First-principles data

With DFT (r2SCAN), we obtain for a Zn atom (bonded to 4 O; 3.83 Å from the defect) at interstitial H (charge -1; as a hydroxyl; nearest metals Zn at 2.4 Å, Zn at 2.5 Å, Zn at 2.6 Å, In at 3.1 Å and Ga at 3.3 Å) in amorphous InGaZnO4 of low density (5.24 g/cm³) (remark: such values missed their lab check; a learned potential made the glass; metals trap two of the electrons, and in HSE06 such forms are almost never as stable as charge +1; includes a lasting rearrangement of the glass; the sign means little, as η is near 1) a quadrupole coupling C_Q of ⁶⁷Zn of 29.4 MHz and a field-gradient asymmetry η of 0.95.

With transition-state theory on rev-vdW-DF2//r²SCAN+rVV10, we obtain for the reaction Si2H6(g) → SiH3* + SiH3* (dissociative adsorption) at two neighbouring atoms of a step's edge (bare Si and bare Si) on otherwise H-covered Si(001)-2×1 with unrebonded SB steps (4.73 nm² cell) (remark: r2SCAN+rVV10 missed its lab check on barriers; a spin crossing wasn't calculated; its electronic state is in doubt) a log10 of the rate constant of crossing the barrier in s⁻¹ (from the adsorbed state, 800 °C) of 9.5 and a log10 of the rate constant of crossing the barrier in s⁻¹ (from the adsorbed state, 1000 °C) of 9.9.

Calculations on a Ga atom (neighbours O at 1.82, 1.87 and 1.89 Å; nearest metal Ga at 2.97 Å; 1.66 Å from the defect) with the most spin in its sphere at an O vacancy (charge +1; the missing O was bonded to 3 Ga and 1 Zn; nearest metals Ga at 1.7 Å, Ga at 2.0 Å, Ga at 2.4 Å, Zn at 2.6 Å and Ga at 3.6 Å) in In-Ga-Zn oxide (amorphous, 1:4:1 metal atomic ratio) with LAK on r²SCAN geometries (remark: a learned potential made the glass; this form is never the stable one in HSE06) yield a net s spin on the atom (in its PAW sphere) of 0.093 electrons, a net p spin on the atom (in its PAW sphere) of 0.100 electrons and a net d spin on the atom (in its PAW sphere) of 0.010 electrons.

With a collision-limit estimate on CCSD(T)//PBE0-D3(BJ), we obtain for the gas-phase reaction PtCpMe3 → PtMe3 + Cp (remark: not checked against measurements) a log10 of an upper bound on the high-pressure rate constant in s⁻¹ (200 °C) of -14.7, a log10 of an upper bound on the high-pressure rate constant in s⁻¹ (300 °C) of -8.5 and a log10 of an upper bound on the high-pressure rate constant in s⁻¹ (400 °C) of -4.1.

With DFT (r2SCAN), we obtain for a complex of substitutional C on the O site and substitutional Mg on the Hf site (C(O)–Mg(Hf)) in monoclinic HfO2 (space group P21/c) (charge +2, at a 3-fold site of O, C1 symmetry, local vibrational mode: the highest of 3, mainly a stretch of O-C) (remark: its lab check passed, but had no case like this) an isotope shift of the harmonic wavenumber (¹³C in place of ¹²C at the defect's C) of -29.8 cm-1 and an isotope shift of the harmonic wavenumber (¹⁸O in place of ¹⁶O at an O 1.31 Å from the defect's C) of -22.6 cm-1.

Calculations on Al-substituted ZnO (P63mc, Zn-site dopant fraction 2.78%, dopant concentration 1.2×10²¹ cm⁻³) (periodic array of neutral dopants, at the undoped r2SCAN lattice, no spin-orbit coupling) with LAK on r²SCAN geometries (remark: the same calculation in HSE06 missed its lab check) yield a rise of the absorption edge (undoped host with as many electrons in rigid bands) of 1.319 eV, an optical effective mass (undoped host with as many electrons in rigid bands) of 0.469 m_e and a unscreened plasma energy (undoped host with as many electrons in rigid bands) of 1.86 eV.

With r²SCAN+rVV10//rev-vdW-DF2, we obtain for the elementary step CH3F* + * → CH3* + F* on Rh(111) (remark: the same calculation in rev-vdW-DF2 missed its lab check; only an estimate, as no saddle converged; the slab's lower magnetic state isn't used) an activation barrier from the adsorbed reactant of 0.93 eV and an energy of the transition state relative to the gas-phase reactant of 0.56 eV.

Calculations on an excess nitrogen atom in a-W2N (in one cell, at the most stable site, with nearby atoms W 2.09, W 2.09, W 2.09, W 2.14, W 2.19 Å away, without zero-point energy) with RPBE on rescaled r²SCAN geometries (remark: not checked against measurements; the glass itself settled at a site, which makes this unsure; a learned potential made the glass) yield a solution energy at the most stable site (per atom, from N2 gas) of -0.82 eV.

Calculations on SiClN(CH3)2* → SiN(CH3)2* + Cl* on the Si-terminated TaSi2(10-12) surface with rev-vdW-DF2 (remark: this method missed its lab check) yield an activation barrier from the adsorbed reactant of 0.69 eV.

With CCSD(T)//ωB97X-D3(BJ), we obtain for the OH⁻ + SiCl2(OH) fragmentation channel in DEA to gaseous SiCl2(OH)2 (remark: not checked against measurements) a thermochemical threshold energy at 0 K of 3.93 eV.

Calculations on LaAu (space group Cmcm) (r2SCAN structure, axes a < c < b) with hybrid DFT (HSE06) yield a ballistic conductance per area (across the (111) plane) of 0.439 ×10¹⁵ S/m².

Calculations on YPdGa (space group Pnma) (r2SCAN structure, axes b < a < c) with LAK yield a product ρλ of resistivity and mean free path (constant mean free path, along a) of 13.4 ×10⁻¹⁶ Ω m², a product ρλ of resistivity and mean free path (constant mean free path, along b) of 13.6 ×10⁻¹⁶ Ω m², a product ρλ of resistivity and mean free path (constant mean free path, along c) of 26.4 ×10⁻¹⁶ Ω m² and a product ρλ of resistivity and mean free path (constant mean free path, from the conductivity's mean over directions) of 16.1 ×10⁻¹⁶ Ω m².

With scalar-relativistic r²SCAN, we obtain for a pair of neutral Cu and Xe atoms in vacuum (lowest electronic state found, spin-unrestricted) an expectation value of S² (0.7 Å apart) of 0.75, an expectation value of S² (0.8 Å apart) of 0.76, an expectation value of S² (0.9 Å apart) of 0.75, an expectation value of S² (1 Å apart) of 0.75, an expectation value of S² (1.1 Å apart) of 0.75 and an expectation value of S² (1.2 Å apart) of 0.75.

Calculations on gaseous IrO2F2 (name: difluorodioxoiridium) with r²SCAN-D4//ωB97X-D3(BJ) (remark: not checked against measurements) yield a vertical ionization energy of 10.68 eV, an adiabatic ionization energy of 10.56 eV, a vertical electron affinity of 2.43 eV and an adiabatic electron affinity of 4.07 eV.

With r²SCAN+rVV10//rev-vdW-DF2, we obtain for the reaction Ru(chd)(CO)2* → Ru(CO)2* + chd* on Ru(10-11) (chd: 1,3-cyclohexadiene) (remark: this method puts whole depositions too far uphill) a reaction energy (each species adsorbed separately) of -0.68 eV.

With LAK, we obtain for V (space group Im-3m) (r2SCAN structure) a mean Fermi velocity of 4.79 ×10⁵ m/s.

With DFT (r2SCAN), we obtain for interstitial H (charge 0; as H on metal; nearest metals Zn at 1.8 Å, Ga at 2.8 Å, Zn at 2.9 Å, Zn at 3.0 Å and Zn at 3.2 Å) in In-Ga-Zn oxide (amorphous, 1:3:6 metal atomic ratio) (remark: not checked against measurements; a learned potential made the glass; the structure isn't a minimum in HSE06; this form is never the stable one in HSE06) a standard deviation of the whole ESR pattern from In, Ga and H hyperfine splittings of 20.4 mT, a standard deviation of the whole ESR pattern from In, Ga and H hyperfine splittings (without the nucleus that adds most) of 1.1 mT and a participation ratio of the spin (as a share of a cell of about 150 atoms) of 0.028.

With DFT (PBEsol), we obtain for (0001) cleavage through a layer of substitutional In on Co sites in Co (space group P63/mmc) (4.78 In per nm² or 1 per 4 primitive cells of the plane, neutral cell, cut between atomic planes 1.98 Å apart, with In on the relaxed surface after cleaving) a work function (of the face with In) of 4.40 eV.

With r²SCAN on HSE06 geometries, we obtain for a complex of interstitial O and interstitial O (O(i)–O(i)) in alpha-Al2O3 (space group R-3c) (charge -1, spin 1/2, about C1 symmetry) (remark: this charge is never the stable one) a net spin on all the Al atoms of -0.01 electrons and a net spin on all the O atoms of 1.01 electrons.

With hybrid DFT (HSE06), we obtain for substitutional P on the W site (P(W)) in 2H-WSe2 a distance from the P atom to its nearest neighbour, Se (charge 0) of 2.36 Å, a displacement of the P atom from the lattice site (charge 0) of 0.81 Å, a distance from the P atom to its nearest neighbour, Se (charge -1) of 2.37 Å and a displacement of the P atom from the lattice site (charge -1) of 0.81 Å.

With PBE0-D3(BJ)//ωB97X-D3(BJ), we obtain for the gas-phase dissociative electron attachment e⁻ + Co(O)H2 → CoH2 + O⁻ (remark: not checked against measurements; the double hybrid and the other functionals disagree; a species has a lower, rearranged form; the neutral has a lower form) a thermochemical threshold energy at 0 K of 1.39 eV.

Calculations on gaseous AlMe(NMe2)2⁺ (doublet, cation of: bis(dimethylamido)(methyl)aluminium) with ωB97X-D3(BJ) yield a Hirshfeld charge on the Al atom of 0.65 e, a Hirshfeld charge on the methyl ligand of -0.09 e, a least positive Hirshfeld charge on one dimethylamido ligand of -0.04 e, a most positive Hirshfeld charge on one dimethylamido ligand of 0.48 e, a Hirshfeld spin population on the Al atom of 0.03 and a Hirshfeld spin population on the methyl ligand of 0.01.

With ωB97X-D3(BJ), we obtain for the gas-phase addition reaction of OsO4 with HCHO giving OsO2(HCOO)(OH) an activation entropy at 298 K and 1 bar (from separated reactants, singlet path) of -140.0 J/(mol K) and a zero-point contribution to the activation enthalpy (from separated reactants, singlet path) of -3.4 kJ/mol.

With PBE0-D3(BJ)//ωB97X-D3(BJ), we obtain for gaseous Si(NEt2)(OMe)3 (name: (diethylamino)trimethoxysilane) (remark: not checked against measurements) a vertical ionization energy of 8.04 eV and an adiabatic ionization energy of 7.37 eV.